We ran PBE0-D3(BJ)//ωB97X-D3(BJ) on the protonolysis reaction SnCl4(g) + PH3(g) → Sn(PH2)Cl3(g) + HCl(g) and found that its reaction enthalpy at 298 K is 16.7 kJ/mol.
When the gas-phase silylation Rh(MeCp)(chd) + SiH4 → Rh(SiH3)(chd) + MeCpH (MeCpH: 1-methylcyclopentadiene, chd: 1,3-cyclohexadiene) is calculated with r2SCAN-D4//ωB97X-D3(BJ) (remark: not checked against measurements), the reaction enthalpy at 298 K is 195.9 kJ/mol.
We ran CCSD(T)//ωB97X-D3(BJ) on the gas-phase insertion Nb(CH3)3Cl2 + SiF2 → Nb(SiF2CH3)(CH3)2Cl2 (remark: the same calculation in ωB97M-V missed its lab check on transition metals' reaction enthalpies) and found that its reaction enthalpy at 298 K is -162.1 kJ/mol.
We ran ωB97M-V//ωB97X-D3(BJ) on the gas-phase silylation Co(acac)2 + Si2H6 → Co(SiH3)(acac) + SiH3OC(CH3)(CHC(CH3)(O)) (acac: acetylacetonate) (remark: not checked against measurements) and found that its reaction enthalpy at 298 K is 126.8 kJ/mol, its Gibbs energy of reaction at 100 °C and 1 bar is 111.4 kJ/mol, its Gibbs energy of reaction at 200 °C and 1 bar is 107.6 kJ/mol, its Gibbs energy of reaction at 300 °C and 1 bar is 103.9 kJ/mol and its Gibbs energy of reaction at 400 °C and 1 bar is 100.3 kJ/mol.
When the gas-phase oxidative addition TaHCp2 + NH3 → TaH2(NH2)Cp2 is calculated with PW6B95-D3(BJ)//ωB97X-D3(BJ) (remark: the same calculation in ωB97M-V missed its lab check on transition metals' reaction enthalpies; strong spin-orbit coupling is left out), the reaction enthalpy at 298 K is -94.6 kJ/mol.
When RuCl4 + SiH2 → Ru(SiH2Cl)Cl3 (insertion, gas phase) is calculated with CCSD(T)//ωB97X-D3(BJ) (remark: the same calculation in ωB97M-V missed its lab check on transition metals' reaction enthalpies; a ground state's spin is unsure), the reaction enthalpy at 298 K is -371.5 kJ/mol.
We ran PW6B95-D3(BJ)//ωB97X-D3(BJ) on the vapor-phase conversion of IrCl(CO)2 into IrH(CH3)Cl(CO)2 via CH4 oxidative addition (remark: the same calculation in ωB97M-V missed its lab check on transition metals' reaction enthalpies) and found that its reaction enthalpy at 298 K is 10.7 kJ/mol.
We ran r2SCAN-D4//ωB97X-D3(BJ) on the gas-phase ligand exchange Rh(acac)(cod) + BCl3 → Rh(cod)Cl + BCl2OC(CH3)(CHC(CH3)(O)) (acac: acetylacetonate, cod: 1,5-cyclooctadiene) (remark: not checked against measurements) and found that its reaction enthalpy at 298 K is -37.6 kJ/mol.
We ran PBE0-D3(BJ)//ωB97X-D3(BJ) on the gas-phase reaction Ru(acac)2(CO)2 + C6H5OH → Ru(OC6H5)(acac)(CO)2 + Hacac (second reactant: a molecular model of a phenolic hydroxyl; surface modeled: an oxidised carbon mask, or a resist; Hacac: acetylacetone (enol), acac: acetylacetonate) (remark: not checked against measurements; the new group bends back onto the metal, which a surface may not allow) and found that its reaction enthalpy at 298 K is 106.8 kJ/mol.
We ran r2SCAN-D4//ωB97X-D3(BJ) on the protonolysis reaction AlH(CH3)2(g) + PH3(g) → Al(CH3)2(PH2)(g) + H2(g) and found that its reaction enthalpy at 298 K is -44.4 kJ/mol.
We ran PW6B95-D3(BJ)//ωB97X-D3(BJ) on the homogeneous gas reaction in which RuOF4 and GeH4 swap ligands to yield RuH(O)F3 and GeH3F (remark: not checked against measurements; a species has a lower, rearranged form) and found that its reaction enthalpy at 298 K is -89.5 kJ/mol.
We ran PBE0-D3(BJ)//ωB97X-D3(BJ) on the gas-phase ligand exchange NbHCl4 + BH3 → NbH2Cl3 + BH2Cl (remark: not checked against measurements) and found that its reaction enthalpy at 298 K is 30.5 kJ/mol.
When the gas-phase protolysis of the tantalum complex Ta(N(CH3)2)5 by HI to give Ta(N(CH3)2)4I + HN(CH3)2 is calculated with r2SCAN-D4//ωB97X-D3(BJ) (remark: the same calculation in ωB97M-V missed its lab check on transition metals' reaction enthalpies), the reaction enthalpy at 298 K is -91.2 kJ/mol.
When the gas-phase reaction Cu(acac)2 + NH2 → Cu(CH3C(O)CHC(CH2)O)(acac) + NH3 (acac: acetylacetonate) is calculated with PW6B95-D3(BJ)//ωB97X-D3(BJ) (remark: the same calculation in ωB97M-V missed its lab check on transition metals' reaction enthalpies), the reaction enthalpy at 298 K is -56.2 kJ/mol.
When the gas-phase abstraction Hf(N(CH3)2)3Cp + CH3 → Hf(CH3NCH2)(N(CH3)2)2Cp + CH4 is calculated with r2SCAN-D4//ωB97X-D3(BJ) (remark: the same calculation in ωB97M-V missed its lab check on transition metals' reaction enthalpies), the reaction enthalpy at 298 K is -68.4 kJ/mol.
We ran CCSD(T)//ωB97X-D3(BJ) on the homogeneous gas reaction in which SiBr(CH3)3 and Al(CH3)3 swap ligands to yield Si(CH3)4 and Al(CH3)2Br (remark: not checked against measurements) and found that its reaction enthalpy at 298 K is -64.3 kJ/mol.
When the gas-phase protolysis MoO2I2 + (CH3)2NNH2 → MoO2(CH3N(CH3)NH)I + HI is calculated with CCSD(T)//ωB97X-D3(BJ) (remark: the same calculation in ωB97M-V missed its lab check on transition metals' reaction enthalpies), the reaction enthalpy at 298 K is -8.8 kJ/mol.
We ran r2SCAN-D4//ωB97X-D3(BJ) on the homogeneous gas reaction in which HfH3I and AlH3 swap ligands to yield HfH4 and AlH2I (remark: not checked against measurements) and found that its reaction enthalpy at 298 K is 53.2 kJ/mol.
We ran PW6B95-D3(BJ)//ωB97X-D3(BJ) on NiCl2 + SiHCl → Ni(SiHCl2)Cl (insertion, gas phase) (remark: the same calculation in ωB97M-V missed its lab check on transition metals' reaction enthalpies; an atom bridges the metal and another atom in the product) and found that its reaction enthalpy at 298 K is -189.0 kJ/mol.
When the protolysis of V(N(CH3)2)4 by CH3OH in the gas phase, giving V(N(CH3)2)3(CH3O) and HN(CH3)2 is calculated with PW6B95-D3(BJ)//ωB97X-D3(BJ) (remark: the same calculation in ωB97M-V missed its lab check on transition metals' reaction enthalpies), the reaction enthalpy at 298 K is -38.5 kJ/mol.
We ran PW6B95-D3(BJ)//ωB97X-D3(BJ) on the gas-phase oxidative addition RhCl(PF3) + GeH4 → RhH(GeH3)Cl(PF3) (remark: the same calculation in ωB97M-V missed its lab check on transition metals' reaction enthalpies) and found that its reaction enthalpy at 298 K is -168.8 kJ/mol.
When the protonolysis reaction GeH2I2(g) + HI(g) → GeHI3(g) + H2(g) is calculated with r2SCAN-D4//ωB97X-D3(BJ), the reaction enthalpy at 298 K is -66.8 kJ/mol.
When the protonolysis reaction Ta(OH)3F2(g) + H2O(g) → Ta(OH)4F(g) + HF(g) is calculated with PW6B95-D3(BJ)//ωB97X-D3(BJ) (remark: the same calculation in ωB97M-V missed its lab check on transition metals' reaction enthalpies), the reaction enthalpy at 298 K is 37.8 kJ/mol.
We ran ωB97M-V//ωB97X-D3(BJ) on the protonolysis reaction SiH2I2(g) + CH3CH2OH(g) → SiHI2OCH2CH3(g) + H2(g) and found that its reaction enthalpy at 298 K is -103.9 kJ/mol, its Gibbs energy of reaction at 100 °C and 1 bar is -85.1 kJ/mol, its Gibbs energy of reaction at 200 °C and 1 bar is -79.5 kJ/mol, its Gibbs energy of reaction at 300 °C and 1 bar is -74.2 kJ/mol and its Gibbs energy of reaction at 400 °C and 1 bar is -69.0 kJ/mol.
When the protonolysis reaction B(CH3)2(NH2)(g) + NH3(g) → B(CH3)(NH2)2(g) + CH4(g) is calculated with PBE0-D3(BJ)//ωB97X-D3(BJ), the reaction enthalpy at 298 K is -88.1 kJ/mol.
When the homogeneous gas reaction in which CoCl2 and Al(C2H5)3 swap ligands to yield Co(C2H5)Cl and Al(C2H5)2Cl is calculated with PW6B95-D3(BJ)//ωB97X-D3(BJ) (remark: not checked against measurements), the reaction enthalpy at 298 K is -11.3 kJ/mol.
When the gas-phase abstraction reaction of H atoms with IrH(PF3)4 to give Ir(PF3)4 and H2 is calculated with PBE0-D3(BJ)//ωB97X-D3(BJ) (remark: the same calculation in ωB97M-V missed its lab check on transition metals' reaction enthalpies; strong spin-orbit coupling is left out), the reaction enthalpy at 298 K is -80.3 kJ/mol.
We ran r2SCAN-D4//ωB97X-D3(BJ) on the gas-phase protolysis RuCp2 + HBr → RuCpBr + CpH (remark: the same calculation in ωB97M-V missed its lab check on transition metals' reaction enthalpies) and found that its reaction enthalpy at 298 K is 172.9 kJ/mol.
We ran PW6B95-D3(BJ)//ωB97X-D3(BJ) on the gas-phase abstraction Ru(acac)3 + CH3 → Ru(CH3C(O)CHC(CH2)O)(acac)2 + CH4 (acac: acetylacetonate) (remark: the same calculation in ωB97M-V missed its lab check on transition metals' reaction enthalpies) and found that its reaction enthalpy at 298 K is -60.1 kJ/mol.
When Sn(N(CH3)2)4 + SiH4 → Sn(N(CH3)2)3(SiH3) + HN(CH3)2 (silylation, gas phase) is calculated with ωB97M-V//ωB97X-D3(BJ) (remark: not checked against measurements), the reaction enthalpy at 298 K is -16.3 kJ/mol, the Gibbs energy of reaction at 100 °C and 1 bar is -34.5 kJ/mol, the Gibbs energy of reaction at 200 °C and 1 bar is -39.4 kJ/mol, the Gibbs energy of reaction at 300 °C and 1 bar is -44.3 kJ/mol and the Gibbs energy of reaction at 400 °C and 1 bar is -49.2 kJ/mol.
When the homogeneous gas reaction in which MoO2(C2H5)Br and Zn(C2H5)2 swap ligands to yield MoO2(C2H5)2 and Zn(C2H5)Br is calculated with ωB97M-V//ωB97X-D3(BJ) (remark: not checked against measurements), the reaction enthalpy at 298 K is -39.5 kJ/mol, the Gibbs energy of reaction at 100 °C and 1 bar is -35.0 kJ/mol, the Gibbs energy of reaction at 200 °C and 1 bar is -34.0 kJ/mol, the Gibbs energy of reaction at 300 °C and 1 bar is -32.9 kJ/mol and the Gibbs energy of reaction at 400 °C and 1 bar is -31.9 kJ/mol.
We ran PW6B95-D3(BJ)//ωB97X-D3(BJ) on the gas-phase reaction MoH2Cp2 + Si(CH3)(OSiH3)3 → MoH2(CH3)Cp + Si(OSiH3)3(cyclo[CHCHCHCHCH]) (second reactant: a molecular model of a methyl; surface modeled: a low-k organosilicate) (remark: not checked against measurements) and found that its reaction enthalpy at 298 K is 311.6 kJ/mol.